Calculated properties

formula, symmetry, system, experiment, theory, remark, result
GaSe doped to 10^17.5 cm⁻³ with cadmium and grown at 600 °C with the anion chemical potential a fraction 0 of the way from the anion-poor to the anion-rich limit, -, -, -, VASP (PBEsol with hybrid band edges), -, log10 of the hole concentration in cm⁻³ 13.95; log₁₀(compensating charge density/cm⁻³) 17.5; solid solubility as log10(atoms/cm³) 18.11; dopant chemical potential relative to saturation -0.209 eV
LaTiSbO6, "P312, No. 149", -, -, r²SCAN, -, calculated Eg 3.47 eV
tetragonal perovskite PbVO3, -, neutral Va_O center, -, r2SCAN+U, -, net moment change per monovacancy (ΔM_vac) 2 Bohr magnetons
KLiY2O4(001), "P2/m, No. 10", -, -, "HSE06, with the vacuum from r2SCAN", -, HSE06 ionization potential 5.69 eV; depth of the HSE06 conduction band minimum below the vacuum level -0.11 eV
BaTe, "Pm-3m, No. 221", -, BaTe (Fm-3m): formation enthalpy = -64.4 kcal/mol (298 K), r2SCAN+rVV10, -, formation energy from the elements -1.97 eV per atom
Rb2Li3InS4, "P42/nnm, No. 134", -, -, r²SCAN, -, formation energy from the elements -1.38 eV per atom
PtIrBrCl7, C222, (111) surface, -, r2SCAN+rVV10, may be polar, specific surface energy 0.30 J/m2
"crystal of GaAs with zinc doping of 10^19.25 per cm³, thermally annealed at 475 °C following 875 °C growth at anion share 0.3 under hydrogen at 10^−1 bar", -, -, -, VASP (PBEsol), -, log10 of the hole concentration in cm⁻³ 19.25; log₁₀(compensating charge density/cm⁻³) 13.31; solid solubility as log10(atoms/cm³) 20.52; dopant chemical potential relative to saturation -0.627 eV
SrZnCl4, "I41/a, No. 88", -, -, r2SCAN+rVV10, -, formation energy from the elements -2.19 eV per atom
Ge in Si(001) at −3% strain under Sb at Δμ = −0.42 eV, -, -, -, our DFT code (r2SCAN), -, γ_surf 0.813 J/m2; averaged surface stress -0.675 N/m; phase-boundary distance 0.57 eV; seg. energy -0.0563 eV
BaBe2N2, I4/mcm, -, -, HSE, -, calculated Eg 2.34 eV
"10 nm of Si with 4×10²⁰ cm⁻³ P on 1×10¹⁸ cm⁻³ B, after 0.002 s at 1250 °C with 4 times the interstitials", -, -, -, our DFT code (PBEsol), -, Rs 375 Ω/sq; active doping level at the surface 33.6 10¹⁹ cm⁻³
La4C2Br5, "Immm, No. 71", -, -, r2SCAN+rVV10, -, γ (most stable face and termination) 0.27 J/m2; work function of the most stable termination of the lowest-energy surface 2.45 eV
LaYO2Br2, "P4mm, No. 99", -, -, r²SCAN, -, atomic volume 22.0 Å³/atom
NaZn3AlS5, "Cmc21, No. 36", -, -, r2SCAN+rVV10, -, formation energy from the elements -1.11 eV per atom
CdZnSe2, P-4m2, -, -, r2SCAN+rVV10, -, net magnetic moment μ 0.00 μB/atom
PbBrCl3, "I4mm, No. 107", -, -, rev-vdW-DF2, -, atomic volume 28.9 Å³/atom
K3ScBr6, "R-3, No. 148", -, -, r2SCAN+rVV10, -, density 3.08 g/cc; energy above the convex hull of competing phases 31 meV per atom; energy of cohesion 3.55 eV per atom
"Si: silicon with 2 Pd and 1 H added, in charge state +1, structure 1ed5a7", -, -, -, our DFT code (PBEsol), -, total energy change from the initial state -0.03 eV
Ca2H2S3, "P-3m1, No. 164", "ion: Ca, by: vacancy, directions: 1", -, "r2SCAN (on a learned potential's structures, which DFT didn't relax again where its forces were small, with any size correction from that potential's own relaxations)", -, migration barrier for vacancy-mediated Ca diffusion 0.68 eV
niobium in copper at −0.3 GPa and 580 °C, -, -, -, VASP (PBE), positive pressure is hydrostatic tension, solute–vacancy binding energy 0.119 eV; relaxation volume V_rel of the solute atom 9.27 Å3; attempt frequency 5.13 THz; log₁₀ solute diffusivity (cm²/s) -12.07
LaPdSi3, I4mm, -, -, r²SCAN, -, atomic volume 18.4 Å³/atom
ZrAu2, "I4/mmm, No. 139", -, -, r²SCAN, -, density 14.31 g/cc; energy above the convex hull of competing phases -36 meV per atom; energy of cohesion 4.82 eV per atom; density of states at the Fermi energy 0.34 per eV per atom
MoB2P4, "R3m, No. 160", -, -, r²SCAN, -, elastic shear modulus 130 GPa; E 308 GPa
SrSnAs2, "P2/m, No. 10", -, -, HSE, -, calculated Eg 0.00 eV
TlF, "Pbcm, No. 57", -, -, DD-r2SCANH with spin-orbit coupling, -, calculated Eg 4.26 eV
LaMgNi4, F-43m, -, -, r2SCAN+rVV10, -, density 7.54 g/cc; energy above the convex hull of competing phases -12 meV per atom; energy of cohesion 4.51 eV per atom; density of states at the Fermi energy 0.65 per eV per atom
Hf3B6H, "R3, No. 146", no spin, -, r²SCAN, -, atomic volume 9.2 Å³/atom
Zr2Pt2GaSb, "Pmc21, No. 26", -, -, r²SCAN, the magnetic order is undecided, largest atomic magnetic moment 0.14 Bohr magnetons; Js 0.05 T; absolute DOS spin polarization at EF 27 %; energy by which FM order is favored over the best competing order 1 meV per magnetic atom
Rb2Si3B2O10, "Fdd2, No. 43", -, -, r²SCAN, -, density 3.28 g/cc; energy above the convex hull of competing phases -7 meV per atom; energy of cohesion 6.12 eV per atom
Pb6BeI14, "R3, No. 146", -, -, r2SCAN+rVV10, -, calculated Eg 2.78 eV
Nb5GaSn2, "I4/mcm, No. 140", O_i center, -, r²SCAN, -, interstitial oxygen binding energy 2.73 eV; lattice volume expansion due to a single oxygen interstitial 7.6 Å3; change in total magnetization of the cell upon insertion of one O atom 0.00 Bohr magnetons